Computed values

PET-OMat-S (machine-learned potential) gives BaScInSi$_{2}$ [#65] a ΔE$_{f}$ of -0.3 eV per atom.